The point defect Ge_Al in ordered AlSb0.125As0.875 in F-43m, #216 (ordered alloy, 16e site, 3 As + 1 Sb neighbours at a mean 2.49 Å, pure elements as reservoirs) was studied in rev-vdW-DF2 with HSE06 band edges (remark: not checked against measurements), where its formation energy with the Fermi level at midgap equals 1.05 eV and its stable charge state q at midgap EF equals 1 e. Within rev-vdW-DF2 with HSE06 band edges, the point defect Rh_Al in luzonite Ga0.75Al0.25As in P-43m, #215 (ordered alloy, chemical potentials referenced to the elemental phases) (remark: a lower state may be missing; not checked against measurements) is found to have a formation energy with the Fermi level at midgap of 2.21 eV and a stable charge state q at midgap EF of 0.00 e. Within r²SCAN with HSE06 band edges, Ag on Ti's site in rhombohedral BaTiO3 in R3m (with the pure elements as reservoirs) (remark: not checked against measurements) is found to have a formation energy with the Fermi level at midgap of 10.33 eV and a stable charge state q at midgap EF of -2 e. Within rev-vdW-DF2 with HSE06 band edges, the point defect Bi_Zn in ordered Mg0.125Zn0.875Se in F-43m, #216 (ordered alloy, Wyckoff 4b, NN: 4 Se, d_avg = 2.47 Å, Δμi = 0 vs. pure elements) (remark: not checked against measurements) is found to have a formation energy with the Fermi level at midgap of 1.94 eV and a stable charge state q at midgap EF of 1 e. The point defect Li_i in ordered Mg0.75Cd0.25Te in P-43m, #215 (ordered alloy, chemical potentials referenced to the elemental phases) was studied in r²SCAN+rVV10 with HSE06 band edges (remark: a lower state may be missing; not checked against measurements), where its formation energy with the Fermi level at midgap equals -1.05 eV and its stable charge state q at midgap EF equals 1 e. The point defect Li_Al in ordered In0.25Al0.75P in P-43m, #215 (ordered alloy, chemical potentials referenced to the elemental phases) was studied in rev-vdW-DF2 with HSE06 band edges (remark: not checked against measurements), where its formation energy with the Fermi level at midgap equals 1.72 eV and its stable charge state q at midgap EF equals -2 e. Within HSE06, Re on Al's site in GaAlSb2 in P-4m2 (an ordered alloy, with the pure elements as reservoirs) (remark: a hybrid suits this metal reservoir poorly; not checked against measurements) is found to have a formation energy with the Fermi level at midgap of 3.65 eV, a stable charge state q at midgap EF of 0.00 e, a formation energy in the +1 charge state with the Fermi level at the valence band maximum of 3.53 eV and a formation energy in the 0 charge state with the Fermi level at the valence band maximum of 3.65 eV. Within HSE06, the point defect Mo_i in LiNbO3-type LiTaO3 (chemical potentials referenced to the elemental phases) (remark: a lower state may be missing; the guest may have taken a host atom's site; a hybrid suits this metal reservoir poorly; not checked against measurements) is found to have a formation energy with the Fermi level at midgap of -1.22 eV. The point defect W_i in bixbyite Sc2O3 (chemical potentials referenced to the elemental phases) was studied in HSE06 (remark: a lower state may be missing; a hybrid suits this metal reservoir poorly; not checked against measurements), where its formation energy with the Fermi level at midgap equals 4.67 eV, its stable charge state q at midgap EF equals 3 e, its formation energy in the +5 charge state with the Fermi level at the valence band maximum equals -8.21 eV, its formation energy in the +4 charge state with the Fermi level at the valence band maximum equals -6.25 eV, its formation energy in the +3 charge state with the Fermi level at the valence band maximum equals -3.90 eV and its formation energy in the +2 charge state with the Fermi level at the valence band maximum equals -0.83 eV. Within rev-vdW-DF2 with HSE06 band edges, interstitial Ta in MgZn3Se4 in P-43m (an ordered alloy, with the pure elements as reservoirs) (remark: a lower state may be missing; not checked against measurements) is found to have a formation energy with the Fermi level at midgap of 3.72 eV and a stable charge state q at midgap EF of 2 e. Within rev-vdW-DF2 with HSE06 band edges, the point defect Te_Sb in ordered AlSb0.5As0.5 in P-4m2, #115 (ordered alloy, chemical potentials referenced to the elemental phases) (remark: not checked against measurements) is found to have a formation energy with the Fermi level at midgap of -0.40 eV and a stable charge state q at midgap EF of 1 e. Within r²SCAN+rVV10 with HSE06 band edges, Er on Ge's site in α-GeSe in Pnma (with the pure elements as reservoirs) (remark: the guest's 4f shell is frozen; not checked against measurements) is found to have a formation energy with the Fermi level at midgap of -3.53 eV and a stable charge state q at midgap EF of 1 e. Within rev-vdW-DF2 with HSE06 band edges, the point defect Bi_As in monoclinic As2Se3 (occupying the 4e lattice site, which has 3 selenium nearest neighbours at 2.43 Å on average, with atoms exchanged with the pure elemental phases) (remark: not converged with the cell's size; not checked against measurements) is found to have a formation energy with the Fermi level at midgap of -0.31 eV and a stable charge state q at midgap EF of 0.00 e. The point defect Pd_Al in ordered AlSb0.75As0.25 in P-43m, #215 (ordered alloy, chemical potentials referenced to the elemental phases) was studied in HSE06 (remark: a hybrid suits this metal reservoir poorly; not checked against measurements), where its formation energy with the Fermi level at midgap equals 1.41 eV, its stable charge state q at midgap EF equals -1 e, its formation energy in the +1 charge state with the Fermi level at the valence band maximum equals 1.29 eV, its formation energy in the 0 charge state with the Fermi level at the valence band maximum equals 1.50 eV, its formation energy in the -1 charge state with the Fermi level at the valence band maximum equals 2.12 eV and its formation energy in the -2 charge state with the Fermi level at the valence band maximum equals 3.41 eV. Within r²SCAN+rVV10 with HSE06 band edges, W on Bi's site in BiSbTe3 in P2/m (an ordered alloy, with the pure elements as reservoirs) (remark: an unsure finite-size correction; not checked against measurements) is found to have a formation energy with the Fermi level at midgap of 1.92 eV and a stable charge state q at midgap EF of 0.00 e. The point defect Sc_Ga in ordered Ga0.25Al0.75P in P-43m, #215 (ordered alloy, chemical potentials referenced to the elemental phases) was studied in r²SCAN with HSE06 band edges (remark: not checked against measurements), where its formation energy with the Fermi level at midgap equals -0.73 eV and its stable charge state q at midgap EF equals 0.00 e. Within HSE06, Ir on Al's site in Ga7AlAs8 in F-43m (an ordered alloy, with the pure elements as reservoirs) (remark: a lower state may be missing; a hybrid suits this metal reservoir poorly; not checked against measurements) is found to have a formation energy with the Fermi level at midgap of 2.75 eV, a stable charge state q at midgap EF of 0.00 e, a formation energy in the +1 charge state with the Fermi level at the valence band maximum of 2.13 eV and a formation energy in the 0 charge state with the Fermi level at the valence band maximum of 2.75 eV. Within rev-vdW-DF2 with HSE06 band edges, the point defect F_i in ordered ZnSe0.25S0.75 in P-43m, #215 (ordered alloy, chemical potentials referenced to the elemental phases) (remark: a lower state may be missing; not checked against measurements) is found to have a formation energy with the Fermi level at midgap of -2.15 eV and a stable charge state q at midgap EF of -1 e. The point defect Ca_Bi in orthorhombic SrBi2Ta2O9 in Cmc21, #36 (chemical potentials referenced to the elemental phases) was studied in r²SCAN with HSE06 band edges (remark: not checked against measurements), where its formation energy with the Fermi level at midgap equals -3.51 eV and its stable charge state q at midgap EF equals -1 e. Within r²SCAN+rVV10 with HSE06 band edges, interstitial Cr in 2H-MoSe2 in P63/mmc (with the pure elements as reservoirs) (remark: a lower state may be missing; not checked against measurements) is found to have a formation energy with the Fermi level at midgap of 1.48 eV and a stable charge state q at midgap EF of 1 e. The point defect S_Te in Bi3SbTe6 in R-3m, #166 (ordered alloy, 6c site coordinated by 3 Bi (mean distance 3.07 Å), elemental reservoirs) was studied in HSE06 (remark: not checked against measurements), where its formation energy with the Fermi level at midgap equals 0.04 eV, its stable charge state q at midgap EF equals 0.00 e and its formation energy in the 0 charge state with the Fermi level at the valence band maximum equals 0.04 eV. The point defect P_O in MgAl2O4 spinel in Fd-3m, #227 (chemical potentials referenced to the elemental phases) was studied in r²SCAN with HSE06 band edges (remark: not checked against measurements), where its formation energy with the Fermi level at midgap equals 9.65 eV and its stable charge state q at midgap EF equals 0.00 e. The point defect Rh_W in WO3 in P21/c, #14 (chemical potentials referenced to the elemental phases) was studied in r²SCAN with HSE06 band edges (remark: not checked against measurements), where its formation energy with the Fermi level at midgap equals 8.52 eV and its stable charge state q at midgap EF equals -1 e. Ru on Pb's site in rock-salt PbSe in Fm-3m (with the pure elements as reservoirs) was studied in r²SCAN+rVV10 with HSE06 band edges (remark: not checked against measurements), where its formation energy with the Fermi level at midgap equals 2.78 eV and its stable charge state q at midgap EF equals 1 e.